{"formula": "gallium antimonide", "case": "Si_{Sb}-V_{Sb} complex, charge 0, atom: Sb with 4 Ga at 2.61 to 2.68 Å, 4.4 Å from the defect", "xc": "HSE06 ΔSCF on r²SCAN geometries", "remark": "such values missed their lab check, which had only other elements; one k-point can split like atoms by about 0.3 eV", "core-level Sb 3d binding-energy shift (relative to the perfect crystal) [eV]": 0.13}